r²SCAN run on monoclinic HfSeTe in C2/m, two-dimensional (2D) nanosheet, layer number N = 1 finished: electron affinity = 4.80 eV
SCAN run on rhombohedral SnGe3Se3Te in R3m, (11-20) facet, 10.1 Å thick layer finished: electron affinity = 4.17 eV
r²SCAN+D3(BJ) run on monoclinic InAl4P2As3 in Cm, (010) facet, 6.0 Å thick layer finished: electron affinity = 4.89 eV
GGA-PBEsol run on trigonal potassium silver cobalt hydride K2AgCoH6 in P-3m1, (11-20) facet, 8.4 Å thick layer finished: electron affinity = 2.46 eV